Calculated properties

At the r2SCAN meta-GGA level, SrCu3Zn (space group Imma) shows an electron occupation of the 3d subshell per copper atom of 9.8, a barycentre of the filled part of the Cu 3d band referenced to the Fermi energy of -3.12 eV, an electron occupation of the 3d subshell per zinc atom of 10 and a barycentre of the filled part of the Zn 3d band referenced to the Fermi energy of -7.47 eV. According to r2SCAN+U+rVV10, BaMnIn2I6 (space group R3) has an unsigned on-site spin magnetic moment (Mn, w/ SOC) of 4.62 Bohr magnetons. According to r2SCAN+rVV10, C7H7Br (space group P2_1) has an average Bader volume of C of 10.7 Å³, an average Bader volume of H of 6.4 Å³ and an average Bader volume of Br of 36.0 Å³. According to r2SCAN+U+rVV10, Tl2AgMnBr6 (space group R-3) has a formation enthalpy of -0.9 eV per atom. According to r2SCAN meta-GGA, Sc4NbGa3 (space group I4/mcm) has a largest spin magnetic moment in an atom-centered sphere of 0.16 Bohr magnetons. At the r2SCAN meta-GGA level, V2Ru (space group I4/mmm) shows a real permittivity ε′ at 633 nm of 12 and an optical dielectric constant (imaginary part, 633 nm) of 36. At the r2SCAN meta-GGA level, ZrNbSn (space group I4/mmm) shows a compression modulus of 131 GPa. At the r2SCAN+rVV10 level, CsTl2LaI6 (space group R3) shows an electric field gradient Vzz at Cs of 3.93 ×10²¹ V/m², a Cs-site field-gradient asymmetry parameter of 0.00, a magnitude of the Cs quadrupole coupling constant of 0.326 MHz, a highest-frequency Cs NQR line of 0.070 MHz, an electric field gradient Vzz at La of -2.06 ×10²¹ V/m² and a La-site field-gradient asymmetry parameter of 0.00.